Simulation summary

1. RbAlS$_{2}$ in C2/c, No. 15: DFT-PBEsol Θ$_{D}$ (elastic) 199.3 K
2. Co$_{6}$N in P$\bar{3}$1m, No. 162: DFT (LDA) DOS within ~0.2 eV of E$_{F}$ 1.276 states/eV per atom, near-E$_{F}$ spin polarization -50.30 %, largest atomic spin magnetic moment 1.126 μB